DFT results

r²SCAN predicts that a N substitutional on O in LaZrSbO6 (space group P312) (5.56% N-doped) has a net spin moment of the cell of 1 μB and a largest spin moment on one atom of 0.722 μB. PBEsol predicts that V substituting for Sc (site 1 of 2) in Y3ScO6 (space group R-3) (1 in 4) has a net spin moment of the cell of 2 μB and a largest spin moment on one atom of 1.516 μB. PBEsol gives Pd substituting for V in TaVO5 (space group Pnma) (1 in 4) (remark: doubtful: the moment doesn't fit the electron count, so bands are partly filled on this k-mesh) a net spin moment of the cell of 1.5 μB and a largest spin moment on one atom of 0.462 μB. r2SCAN+rVV10 gives Co substituting for Bi in tetragonal zircon BiVO4 (space group I41/amd) (1 in 8) a net spin moment of the cell of 4 μB and a largest spin moment on one atom of 3.010 μB. rev-vdW-DF2 gives a N substitutional on S (site 3 of 4) in Ca2GeS4 (space group P21) (on 1 of 16 sublattice sites) a net spin moment of the cell of 1 μB and a largest spin moment on one atom of 0.480 μB. r2SCAN+rVV10 gives Si substituting for Al in Cr5Al (space group Cmmm) (1 in 4) (remark: doubtful) a net spin moment of the cell of 11 μB and a largest spin moment on one atom of 2.541 μB. DD-PBE0 predicts that a neutral Bi vacancy in K4Ag2SbBi (space group Amm2) (32-atom cell) (remark: doubtful) has a net spin moment of the cell of 1 μB. SOGGA gives a Cl substitutional on O (site 1 of 2) in NaCoNi2O6 (space group C2/m) (on 1 of 30 sublattice sites) a net spin moment of the cell of 0.997 μB and a largest spin moment on one atom of 0.622 μB. r2SCAN+D3(BJ) gives a neutral P-site vacancy (site 1 of 4) in In5Ga3P4As4 (space group R3m) (48 atoms per supercell) (remark: doubtful) a net spin moment of the cell of 0.976 μB. r2SCAN50 gives a neutral Ba-site vacancy (next to 3 Ge and 1 Si) in Ba4SiGe (space group R-3m) (24 atoms per supercell) (remark: doubtful) a net spin moment of the cell of 2 μB and a largest spin moment on one atom of 0.369 μB. PBEsol predicts that Re substituting for Zn in ZnWO4 (space group P2/c) (1 in 4) has a net spin moment of the cell of 0.999 μB and a largest spin moment on one atom of 0.885 μB. r²SCAN gives an Al substitutional on Mn in MnBiAsO5 (space group P-1) (on 1 of 4 sublattice sites) (remark: doubtful: the moment doesn't fit the electron count, so bands are partly filled on this k-mesh) a net spin moment of the cell of 4.963 μB and a largest spin moment on one atom of 4.348 μB.